Simulation summary

tantalum chromium boride (Ta3CrB8) (P6/mmm) / DFT (r2SCAN) / resistivity times mean free path along worst axis 19.7 ×10⁻¹⁶ Ω m²
pyroxene NaGe2VO6 / hybrid DFT (HSE06) / sizes of the largest moments within atomic spheres (V) 1.52 μB
intermetallic La2RhZn3 (Pmm2) / DFT (r2SCAN) / interband ε2 (0.5 eV) 116 / interband ε2 (0.75 eV) 78 / interband ε2 (1 eV) 45 / interband ε2 (1.25 eV) 29 / interband ε2 (1.5 eV) 23 / interband ε2 (2 eV) 13
intermetallic La6RhIrPt2 (R3) / DFT (r2SCAN) / elastic constant (C15) 0.3 GPa
TiWCo6 (Cmmm) / DFT (r2SCAN) / mean Bader basin volume (Ti) 8.7 Å³ / mean Bader basin volume (W) 13.3 Å³ / mean Bader basin volume (Co) 11.5 Å³
lanthanum gold telluride (LaAuTe2) (Pm) / r2SCAN+rVV10 / band centre from the valence band top (filled shells, Te 5s) -11.08 eV / electrons per atom (filled shells, Te 5p) 4.4 / band centre from the valence band top (filled shells, Te 5p) -2.44 eV
silver protactinium fluoride (Ag4PaF10) (I4/m) / DFT (r2SCAN) / mean Bader basin volume (Ag) 18.0 Å³ / mean Bader basin volume (Pa) 14.8 Å³ / mean Bader basin volume (F) 13.3 Å³
yttrium rhodium germanide (Y4Rh3Ge) (Pmm2) / DFT (r2SCAN) / volume 22 Å³/atom